Computed values

Q: What does r2SCAN give for VRuIrGa [F-43m, no. 216]?
A: The total magnetic moment per atom is 0.25 Bohr magnetons per atom.

Q: What does r2SCAN give for RbKCuF4 [Cmcm, no. 63]?
A: The total magnetic moment per atom is 0.14 Bohr magnetons per atom.

Q: What does r2SCAN give for Ta2WFe [P4/mmm, no. 123]?
A: The total magnetic moment per atom is 0.26 Bohr magnetons per atom.

Task: estimate the r2SCAN result for PaPuVO6 [P-31c, no. 163].
Answer: total magnetic moment per atom 0.67 Bohr magnetons per atom

Q: What does r²SCAN+U give for Ra2MnNpO6 [Fm-3m, no. 225]?
A: The total magnetic moment per atom is 0.60 Bohr magnetons per atom.

Task: estimate the r2SCAN result for HfCoRuIn [F-43m, no. 216].
Answer: total magnetic moment per atom 0.00 Bohr magnetons per atom

Q: What does r2SCAN give for LaIrO4 [P21/c, no. 14]?
A: The total magnetic moment per atom is 0.00 Bohr magnetons per atom.

Q: What does r²SCAN+U give for Cs3Ag2PuCl9 [P-3m1, no. 164]?
A: The total magnetic moment per atom is 0.27 Bohr magnetons per atom.

Task: estimate the r2SCAN result for La3Mg2In [P4/mmm].
Answer: total magnetic moment per atom 0.03 Bohr magnetons per atom

Task: estimate the r2SCAN result for CrZn7 [Fm-3m, no. 225].
Answer: total magnetic moment per atom 0.00 Bohr magnetons per atom

Task: estimate the r²SCAN+rVV10 result for Na2LiNp3Se6 [C2/m, no. 12].
Answer: total magnetic moment per atom 1.00 Bohr magnetons per atom

Q: What does r2SCAN give for antiperovskite MgCo3C?
A: The total magnetic moment per atom is 0.00 Bohr magnetons per atom.

Task: estimate the r2SCAN result for CaAgF6 [P-1, no. 2].
Answer: total magnetic moment per atom 0.00 Bohr magnetons per atom

Task: estimate the r2SCAN result for VMnRu [I4mm].
Answer: total magnetic moment per atom 0.00 Bohr magnetons per atom

Q: What does r2SCAN give for Yb2Sn2O7 pyrochlore?
A: The total magnetic moment per atom is 0.18 Bohr magnetons per atom.

Task: estimate the r2SCAN result for MnPt3 [P63/mmc].
Answer: total magnetic moment per atom 1.09 Bohr magnetons per atom
Experimentally, MnPt3 (Cu3Au type, Pm-3m) has a saturation moment per atom of 1.03 μB (77 K).

Q: What does r²SCAN+rVV10 give for C2H7CuNO6P2 [P21/c, no. 14]?
A: The total magnetic moment per atom is 0.00 Bohr magnetons per atom.

Task: estimate the r2SCAN result for ScMnRhPt [F-43m, no. 216].
Answer: total magnetic moment per atom 1.22 Bohr magnetons per atom

Task: estimate the r²SCAN+rVV10 result for La2NiBi [Pnma, no. 62].
Answer: total magnetic moment per atom 0.00 Bohr magnetons per atom

Task: estimate the r²SCAN+U result for Li2ZnMnCl6 [R3, no. 146].
Answer: total magnetic moment per atom 0.00 Bohr magnetons per atom

Q: What does r2SCAN give for CaEuZn2Ge2 [P-3m1, no. 164]?
A: The total magnetic moment per atom is 1.17 Bohr magnetons per atom.

Task: estimate the r²SCAN+rVV10 result for Cs4PtAs2 [R-3m, no. 166].
Answer: total magnetic moment per atom 0.00 Bohr magnetons per atom

Q: What does r2SCAN give for K2ScTe3O12 [R-3m, no. 166]?
A: The total magnetic moment per atom is 0.06 Bohr magnetons per atom.

Q: What does r²SCAN+U give for CdNiF4 [Cmmm, no. 65]?
A: The total magnetic moment per atom is 0.00 Bohr magnetons per atom.